crystal & symmetry & system & theory & remark & formation energy for E_F in the middle of the band gap [eV] \\
\hline
zircon-type LuVO₄ & I4₁/amd & F atom occupying an O lattice site (F_O), in the growth that favours it most & r²SCAN with HSE06 band edges & further charges may be stable & -0.02 \\